Computed values

At the DFT-r2SCAN level, C on O's site next to a vacancy of O in monoclinic ZrO2 (P21/c) (charge 0, on the O site with 3 Zr at 2.05 to 2.16 Å and the O site with 4 Zr at 2.15 to 2.27 Å) shows an atoms-in-molecules (AIM) charge of one zirconium atom 3.2 Å from the defect's center of 2.55 e, an atoms-in-molecules (AIM) charge of one zirconium atom 3.3 Å from the defect's center of 2.59 e, an atoms-in-molecules (AIM) charge of one oxygen atom 3.3 Å from the defect's center of -1.35 e, an atoms-in-molecules (AIM) charge of one oxygen atom 3.4 Å from the defect's center of -1.31 e, an atoms-in-molecules (AIM) charge of one oxygen atom 4.0 Å from the defect's center of -1.36 e and an atoms-in-molecules (AIM) charge of one oxygen atom 4.8 Å from the defect's center of -1.30 e.